DFT results

HISS gives an indium-on-scandium substitution (In_Sc) (8-fold site) in Sc₅Ge₃ (P6₃/mcm) (1 of 20 replaced) a density of states within about 0.4 eV of the Fermi level of 0.390 states/eV per atom. r²SCAN+SOC gives ZrCuAl (P-6m2) a density of states within about 0.4 eV of the Fermi level of 0.550 states/eV per atom. OFR2 gives α-stannous oxide a density of states within about 0.4 eV of the Fermi level of 0.046 states/eV per atom. SCAN predicts that Ni substituting for Pt (site 1 of 2) in Ti6Pt7Al16 (Fm-3m) (1 in 7) has a density of states within about 0.4 eV of the Fermi level of 0.325 states/eV per atom. TM gives a neutral interstitial hydrogen atom (Hᵢ) in Hf₆NiSe₂ (P31m) (27-site supercell) a density of states within about 0.4 eV of the Fermi level of 0.595 states/eV per atom. r2SCAN predicts that a neutral interstitial carbon atom (Cᵢ) in CaAg₆In₆ (C2/m) (26-site supercell) has a density of states within about 0.4 eV of the Fermi level of 0.306 states/eV per atom. r2SCAN predicts that AuSnBi (P3m1) has a density of states within about 0.4 eV of the Fermi level of 0.499 states/eV per atom. r2SCAN gives Mn substituting for Nb in Zr2NbSi2 (P4/mbm) (1 in 6) a density of states within about 0.4 eV of the Fermi level of 0.473 states/eV per atom, a spin polarisation near the Fermi level of -3.25 %, a net spin moment of the cell of 3.417 μB and a largest spin moment on one atom of 3.914 μB.